When CNb (fcc, Fm-3m) is measured, the Poisson's ratio is 0.21. DFT-PBE predicts that hexagonal CNb in P6₃/mmc has an elastic constant C13 of 176.8 GPa, an elastic constant C33 of 548.9 GPa, an elastic constant C44 of 84.73 GPa, a Poisson's ratio (Hill average) of 0.302, a longitudinal speed of sound in a polycrystal of 7.839 km/s and a transverse speed of sound in a polycrystal of 4.172 km/s.
optB88-vdW gives tetragonal C₂NbTa in P4/mmm an elastic constant C13 of 142.0 GPa, an elastic constant C33 of 653.8 GPa, an elastic constant C44 of 167.9 GPa, a Poisson's ratio (Hill average) of 0.235, a longitudinal speed of sound in a polycrystal of 7.270 km/s and a transverse speed of sound in a polycrystal of 4.280 km/s.
DFT-PBE gives tetragonal HfN₂Ti in P4/mmm an elastic constant C13 of 109.4 GPa, an elastic constant C33 of 593.5 GPa, an elastic constant C44 of 137.5 GPa, a Poisson's ratio (Hill average) of 0.238, a longitudinal speed of sound in a polycrystal of 7.117 km/s and a transverse speed of sound in a polycrystal of 4.175 km/s.
PBE+D3(BJ) predicts that trigonal GeInSSc in P3m1 has an elastic constant C13 of 19.26 GPa, an elastic constant C33 of 115.1 GPa, an elastic constant C44 of 18.79 GPa and a Poisson's ratio (Hill average) of 0.325.
PBE+D3(BJ) predicts that Ga4TeSeS2 in P3m1 has an elastic constant C13 of 12.31 GPa, an elastic constant C33 of 36.27 GPa and an elastic constant C44 of 12.16 GPa.
DFT (LDA) gives tetragonal Ca₂O₆PbZr in P4/mmm an elastic constant C13 of 77.99 GPa, an elastic constant C33 of 321.5 GPa, an elastic constant C44 of 48.61 GPa, a Poisson's ratio (Hill average) of 0.308, a longitudinal speed of sound in a polycrystal of 6.703 km/s and a transverse speed of sound in a polycrystal of 3.530 km/s.
DFT (r2SCAN) gives tetragonal C₂HfTa in P4/mmm an elastic constant C13 of 123.8 GPa, an elastic constant C33 of 659.0 GPa, an elastic constant C44 of 203.6 GPa, a Poisson's ratio (Hill average) of 0.200, a longitudinal speed of sound in a polycrystal of 6.609 km/s and a transverse speed of sound in a polycrystal of 4.048 km/s.
PBE+D3 gives trigonal AlAsIn₂P₂ in P3m1 an elastic constant C13 of 35.36 GPa, an elastic constant C33 of 126.9 GPa, an elastic constant C44 of 27.52 GPa, a Poisson's ratio (Hill average) of 0.285, a Vickers hardness (empirical estimate) of 4.887 GPa and a longitudinal speed of sound in a polycrystal of 4.976 km/s.